Simulation summary

WC predicts that the Se$_\text{S}$ defect (site 3 of 3) in monoclinic Hg$_{2}$CdS$_{3}$ [Cc] (1-in-18 replacement) (remark: doubtful: it includes the strain energy of another functional's geometry) has a substitution energy E$_{sub}$ of 0.15 eV. GGA-PBEsol predicts that the Sc$_\text{Ca}$ defect in trigonal ordered Sr$_{0.5}$Ca$_{0.5}$Si$_{2}$ [P-3m1] (1-in-4 replacement) has a substitution energy E$_{sub}$ of 0.25 eV. DFT-LDA gives the Pd$_\text{Ni}$ defect in cubic AuNi$_{4}$Hf [F-43m] (1-in-16 replacement) (remark: doubtful: it includes the strain energy of another functional's geometry) a substitution energy E$_{sub}$ of 0.17 eV. HSE06 hybrid DFT predicts that the W$_\text{Rh}$ defect (12-fold site) in hexagonal Al$_{5}$Rh$_{2}$ [P6$_{3}$/mmc] (1-in-8 replacement) (remark: doubtful: it includes the strain energy of another functional's geometry) has a substitution energy E$_{sub}$ of 3.76 eV. r2SCAN+D3(BJ) gives the Br$_\text{S}$ defect (site 1 of 2) in trigonal PtSnS$_{2}$Te$_{2}$ [P3m1] (1-in-8 replacement) a substitution energy E$_{sub}$ of -0.02 eV. rVV10 predicts that S substituting for P (next to 3 P) in P2Se [P21/m] (1 in 16) has a substitution energy E$_{sub}$ of 0.57 eV. PBEsol+D3 predicts that Ag substituting for Ca (4-fold site) in Ca3SnF2 [Cmcm] (1 in 12) (remark: doubtful: it includes the strain energy of another functional's geometry) has a substitution energy E$_{sub}$ of 2.76 eV. GGA-PBEsol predicts that the In$_\text{Al}$ defect in rhombohedral AlRh$_{3}$Ca$_{2}$ [R-3m] (1-in-4 replacement) has a substitution energy E$_{sub}$ of 0.81 eV. r2SCAN meta-GGA predicts that Mo substituting for Ru in VMnRuZn [F-43m] (1 in 8) (remark: doubtful) has a substitution energy E$_{sub}$ of 0.81 eV. HSE06 hybrid DFT predicts that the Cu$_\text{Zn}$ defect in tetragonal ZnBeS$_{2}$ [I-42d] (1-in-8 replacement) (remark: doubtful: it includes the strain energy of another functional's geometry) has a substitution energy E$_{sub}$ of 2.20 eV. MACE-MPA-0 (machine-learned potential) gives the Sn$_\text{In}$ defect (site 2 of 3) in tetragonal In$_{3}$P$_{2}$As [P-4m2] (1-in-24 replacement) a substitution energy E$_{sub}$ of 0.74 eV. AM05 predicts that the Ca$_\text{La}$ defect in tetragonal ZnLa$_{2}$BaS$_{5}$ [I4/mcm] (1-in-8 replacement) (remark: doubtful: it includes the strain energy of another functional's geometry) has a substitution energy E$_{sub}$ of 2.15 eV. vdW-DF-cx gives the Bi$_\text{Cu}$ defect in chalcopyrite GaCuTe$_{2}$ (1-in-8 replacement) (remark: doubtful: it includes the strain energy of another functional's geometry) a substitution energy E$_{sub}$ of 2.16 eV. DFT-LDA gives Zn substituting for Cd in TlCdZrF7 [Cmcm] (1 in 4) (remark: doubtful: it includes the strain energy of another functional's geometry) a substitution energy E$_{sub}$ of -0.41 eV. rev-vdW-DF2 predicts that the Ru$_\text{Ge}$ defect in tetragonal Hf$_{3}$Ge$_{2}$ [P4/mbm] (1-in-12 replacement) (remark: doubtful: it includes the strain energy of another functional's geometry) has a substitution energy E$_{sub}$ of 1.12 eV. r2SCAN+rVV10 predicts that the N$_\text{O}$ defect in cubic Al$_{2}$Sc$_{6}$O [Fm-3m] (1-in-4 replacement) has a substitution energy E$_{sub}$ of 1.97 eV. HSE06 hybrid DFT predicts that the Ga$_\text{Cd}$ defect (site 2 of 2) in monoclinic ordered Cd$_{0.5}$Zn$_{0.5}$O [P2] (1-in-6 replacement) (remark: doubtful: it includes the strain energy of another functional's geometry) has a substitution energy E$_{sub}$ of -1.33 eV. DFT-LDA gives Se substituting for Sb (site 2 of 2) in Ga4As3Sb [Cm] (1 in 6) (remark: doubtful: it includes the strain energy of another functional's geometry) a substitution energy E$_{sub}$ of -0.35 eV. r2SCAN meta-GGA predicts that Ge substituting for As (site 1 of 2) in TaNbAsP [Cc] (1 in 8) has a substitution energy E$_{sub}$ of 1.13 eV. HSE06 hybrid DFT predicts that Mo substituting for Ir in IrGe4 [P3121] (1 in 6) (remark: doubtful: it includes the strain energy of another functional's geometry) has a substitution energy E$_{sub}$ of 2.55 eV. HSE06 hybrid DFT predicts that the Cl$_\text{Te}$ defect (site 3 of 3) in trigonal GeBi$_{4}$STe$_{6}$ [P-3m1] (1-in-18 replacement) (remark: doubtful: it includes the strain energy of another functional's geometry) has a substitution energy E$_{sub}$ of -0.15 eV. PET-OMAD-S (machine-learned potential) predicts that the Cd$_\text{In}$ defect (site 1 of 2) in tetragonal In$_{3}$PdPt$_{12}$ [P4/mmm] (1-in-6 replacement) has a substitution energy E$_{sub}$ of 0.79 eV. r2SCAN+SOC gives the Cl$_\text{As}$ defect in 2H-GaAs (1-in-24 replacement) (remark: doubtful: it includes the strain energy of another functional's geometry) a substitution energy E$_{sub}$ of 1.89 eV. GGA-PBEsol predicts that S substituting for P in La4GePTe2 [P2/m] (1 in 4) has a substitution energy E$_{sub}$ of -1.20 eV.